Calculations on the reaction MoI2* → MoI* + I* on Mo/N-terminated β-Mo2N(001) with optB88-vdW//rev-vdW-DF2 (remark: this method puts whole depositions too far uphill; the program warned about an electronic state) yield a ΔE_rxn (species adsorbed separately) of -0.09 eV. With PBE0-D3(BJ)//ωB97X-D3(BJ), we obtain for the gas-phase dissociative ionization e⁻ + ZnMe(NHtBu) → Zn(NHtBu)⁺ + CH3 + 2 e⁻ (remark: not checked against measurements) a thermodynamic threshold energy at 0 K of 10.47 eV. With LAK on r²SCAN geometries, we obtain for a Zn atom (neighbours O at 1.89, 1.92 and 1.97 Å; nearest metal Zn at 2.69 Å; 2.05 Å from the defect) at an O vacancy holding one H (charge 0; as H on metal; the missing O was bonded to 2 In and 2 Zn; nearest metals In at 1.9 Å, Zn at 2.0 Å, Zn at 2.2 Å, In at 2.7 Å and Zn at 3.5 Å) in amorphous InGaZnO_x (In/Ga/Zn molar ratio 1/1/2) (remark: a learned potential made the glass; this form is never the stable one in HSE06) a s-like net spin within the atom's PAW radius of -0.004 electrons, a n_p↑ − n_p↓ within the atomic PAW sphere of 0.006 electrons and a d spin density integrated over the atom's PAW sphere of 0.016 electrons. Calculations on Ca₂Rh₅B₄ in Fmmm, #69 (r2SCAN-optimized geometry with lattice parameters a < b < c) with GGA-PBEsol yield a ρ₀λ product along a (constant mean free path approximation) of 17.9 ×10⁻¹⁶ Ω m², a (ρ₀λ)_b, constant mean free path of 19.4 ×10⁻¹⁶ Ω m², a product of bulk resistivity and electron mean free path for current along c, with constant mean free path of 16.8 ×10⁻¹⁶ Ω m² and a ρ_0λ from the directionally averaged conductivity in the constant-mean-free-path approximation of 17.9 ×10⁻¹⁶ Ω m². With r²SCAN+rVV10, we obtain for the reaction Si-CH3 + H2O → Si-OH + CH4 of one molecule with one Si-CH3 bond in organosilicate glass (SiCOH) with CH3/Si = 2/3 (Si₂₇C₁₈O₄₅H₅₄ model) (pre-reaction complex at one 1.83 Å Si–C bond chosen for a low-energy transition state, attacked Si bonded to 3 O and 1 C, leaving C bonded to 3 H and 1 Si at 110°, 111° and 113° to that bond) (remark: the glass is a bond-switching model) a distance between the attacked Si and the leaving C of 1.83 Å, a distance from the molecule-derived O to the attacked Si site of 4.69 Å, a distance d(O–H) between the molecule's O and the H being transferred of 0.97 Å and a r(leaving C···transferred H) of 4.10 Å. Calculations on the reaction Ru(acac)2(CO)* → Ru(acac)(CO)* + acac* on Ru/Si-terminated CsCl-type RuSi(110) (acac: acetylacetonate) with harmonic transition-state theory on optB88-vdW//rev-vdW-DF2 (remark: the same calculation in rev-vdW-DF2 missed its lab check on barriers) yield a log10(k_f/s⁻¹) at 200 °C of 9.6, a log10(k_f/s⁻¹) at 300 °C of 10.1, a log10(k_f/s⁻¹) at 400 °C of 10.5 and a log10 of the backward rate constant in site⁻¹ s⁻¹ at 300 °C and unit coverages of 7.5. Calculations on the reaction NH2* + BuPO3H2 → O2P(OH)Bu* + NH3 (BuPO3H2 = butylphosphonic acid) on (3 NH₂ + 1 NH₃) per 4 top Al atoms on AlN(0001) (surface cell area 1.00 nm²) with r²SCAN+rVV10 (remark: not checked against measurements; the polar slab has an unscreened field) yield a ΔE_rxn (separated reactants → separated products) of -1.16 eV. With r²SCAN on r²SCAN+rVV10 geometries, we obtain for 2H-MoSe₂:V (P63/mmc, [V] = 3.2×10²⁰ cm⁻³, 2% of Mo sites) (layered crystal in bulk form, neutral dopant superlattice, r2SCAN+rVV10 cell parameters of the undoped host, SOC excluded) (remark: the same calculation in HSE06 missed its lab check) an optical effective mass along c of the undoped host in the rigid-band approximation at the same hole concentration of 1.24 mₑ and a m*_opt ⊥ c (rigid-band model of the undoped host at the same hole density) of 0.864 mₑ.